First-principles data

- Zn3Pb2SiCl18, sheet: PBEsol ionization energy 7.7 eV
- gallium(II) telluride (GaTe), sheet, lattice fixed to that of GaSe: r²SCAN ionization energy 4.6 eV
- GeS, sheet: PBEsol ionization energy 4.6 eV
- SnPtSe4, sheet, lattice fixed to that of SnPtS4: HSE06 ionization energy 5.7 eV